Computed values

Ba4Cu2Sc2O9 (Fmmm) was studied in r2SCAN, where its volume equals 16.0 A^3/atom. K2AgH3 (Cmce) was studied in r2SCAN, where its formation energy per atom equals -0.21 eV atom⁻¹. Within HSE06, Sr3GeO4(O2) (P-42m) is found to have a magnetic moment per atom of 0.00 μB/atom. Within r2SCAN, LaIrIn (Pnma) is found to have a formation energy per atom of -0.78 eV atom⁻¹.